| formula | case | functional | remark | C 1s binding energy shift with respect to C bound to 3 H and one N in gas-phase TDMASn [eV] | initial-state component of the C 1s chemical shift with respect to C with one N and 3 H neighbours in tetrakis(dimethylamido)tin(IV) vapour [eV] | final-state (screening) part of the C 1s shift (relative to C bonded to 3 H and N in gaseous Sn(NMe2)4) [eV] |
|---|---|---|---|---|---|---|
| OH-terminated α-cristobalite SiO2(101) bearing 4.9 single Si–OH groups per square nanometer | C atom (in C4H12N2Sn; bonded to 3 H and N; C-N 1.44 Å) of the adsorbed product of the step O-Sn(NMe2)3* + H → O-Sn(NMe2)2* + HNMe2 (earlier: Sn(NMe2)4 binds at O-H and loses NMe2 as HNMe2), at a coverage of 0.61/nm² | r²SCAN ΔSCF on r²SCAN+rVV10 geometries | not checked against measurements; the product may have lower forms | 0.58 | 1.42 | -0.84 |